optB86b-vdW run on CoPS3 (C2/m) finished: net spin moment = 0.00 μB per atom
LDA run on MnPt (P4/mmm) (remark: in its own antiferromagnetic order) finished: net spin moment = 0.00 μB per atom
B3LYP run on trigonal Co₄Nb₂O₉ (P3̄c1) (remark: in its own antiferromagnetic order) finished: net spin moment = 0.00 μB per atom
PBE0 run on rhombohedral Sc₃CrO₆ (R3̄) (remark: in its own antiferromagnetic order) finished: net spin moment = 0.00 μB per atom
revPBE run on AuCu3-type LuPt₃ finished: net spin moment = 0.00 μB per atom
HSEsol run on Na2Ti2Sb2O (I4/mmm) finished: net spin moment = 0.03 μB per atom
PBE+U run on clinopyroxene CaFeSi₂O₆ (remark: in its own antiferromagnetic order) finished: net spin moment = 0.00 μB per atom
PBE+U run on V₂CAs MAX phase (remark: in its own antiferromagnetic order) finished: net spin moment = 0.00 μB per atom
HSEsol run on hexagonal BaV₆O₁₁ (P6₃/mmc) finished: net spin moment = 0.56 μB per atom
PBE+U run on CrAs (Pnma) finished: net spin moment = 1.57 μB per atom; vs measured: CrAs (zincblende, F-43m): saturation moment per atom = 1.5 μB (film, 300 K, epitaxial on GaAs(001), field in plane, SQUID magnetometry)
revTPSS run on cubic ScNi₂ (Fd3̄m) finished: net spin moment = 0.00 μB per atom
B3LYP run on ZrAu2 (I4/mmm) finished: net spin moment = 0.01 μB per atom
LDA run on LuFeO₃ orthoferrite finished: net spin moment = 0.20 μB per atom; vs measured: saturation moment per atom = 0.0108 μB (orthoferrite, in a saturating field, weak ferromagnetic moment of canted antiferromagnet)
BEEF-vdW run on thiospinel CuV₂S₄ finished: net spin moment = 0.43 μB per atom
PBEsol run on FeTe2O5Br (P21/c) (remark: in its own antiferromagnetic order) finished: net spin moment = 0.00 μB per atom
r2SCAN0 run on chalcopyrite manganese germanium diarsenide (remark: in its own antiferromagnetic order) finished: net spin moment = 0.00 μB per atom